First-principles data

## Li2Zn3Te4 (space group P-43m, No. 215), under biaxial strain of -1.6% in the (111) plane
PBE0@PBE results
calculated smallest direct gap: 2.994 eV

## Mn3Co3Al2 (space group P-4m2, No. 115)
GGA-PBEsol results
volume: 11.5 Å³ per atom

## AlB3N3As (space group Pmm2)
MS2 results
remark: doubtful: it includes the strain energy of another functional's geometry
formation energy: -0.39 eV per atom

## LaBaAlTiO6 (space group F-43m)
GGA-PBE results
volume: 12.0 Å³ per atom

## CuNi4FeS8 (space group F-43m, No. 216)
LAK results
density of states within about 0.4 eV of the Fermi level: 0.521 states/eV per atom

## Cd3SSeTe (space group P3m1), on the lattice of Hg3SSeTe
HSE results
calculated smallest direct gap: 0.791 eV

## NbSiC2 (space group P3m1, No. 156)
r²SCAN results
density of states within about 0.4 eV of the Fermi level: 0.260 states/eV per atom

## HfMgZn4 (space group Pmma), +1.5% biaxial strain in the (001) plane
GGA-PBE results
calculated band gap: 0.00 eV

## PdNi (space group R-3m), -2% biaxial strain in the (0001) plane
MACE-MPA-0 (machine-learned potential) results
energy relative to the unstrained cell: 12.33 meV/atom
mean in-plane stress, positive in tension: -7.860 GPa

## EuCu4Ga8 (space group Fmmm, No. 69)
PBE+U results
largest spin moment on one atom: 6.700 μB

## Sm2Fe5Co12C (space group C2/m, No. 12)
GGA-PBE results
volume: 12.7 Å³ per atom

## ZnO, uniaxial strain ε = -0.5% along [0001]
GGA-PBE results
calculated band gap: 0.73 eV
experimental value: unstrained ZnO (adamantine, P63mc): band gap 3.3 eV (300 K)

## GaAlSeO6 (space group P-421m, No. 113)
LDA results
electron effective mass: 0.26 electron masses

## ZnCd3Se4 (space group I-42m, No. 121), -2.4% strain along [110], no Poisson relaxation
PBE+D3(BJ) results
remark: without LO-TO splitting
highest zone-center phonon: 202 cm⁻¹

## WRuO4 (space group P-421m, No. 113)
GGA-PBEsol results
lattice constant a: 4.759 Å
lattice constant c: 5.669 Å
density: 9.028 g/cm³
mean distance to the nearest neighbour: 1.932 Å
shortest distance from O to its first shell of neighbours: 1.890 Å
longest distance from O to its first shell of neighbours: 2.071 Å

## In2Ga5As7 (space group R3m, No. 160)
GGA-PBE results
formation energy: -0.29 eV per atom